{"formula": "La2PtCuC", "sg": "P4/mmm, tetragonal", "xc": "N12", "volume [Å³/atom]": 21.5}
{"formula": "fluorite-type NiSi2", "case": "-2.25% isotropic strain within the (110) plane", "measured": "unstrained NiSi2 (Fm-3m): density 4.83 g/cm³", "xc": "r²SCAN", "density [g/cm³]": 5.008, "mean distance to the nearest neighbour [Å]": 2.294, "shortest distance from Ni to its first shell of neighbours [Å]": 2.294, "longest distance from Ni to its first shell of neighbours [Å]": 2.333, "strain normal to the (110) plane [%]": 2.168}
{"formula": "KIF2", "sg": "P63/mmc, hexagonal", "xc": "PBEsol+D3(BJ)", "formation energy [eV/atom]": -2.13}
{"formula": "AlB2N3", "sg": "Cm, monoclinic", "case": "-1% isotropic strain within the (001) plane", "xc": "LDA", "volume [Å³/atom]": 8.3}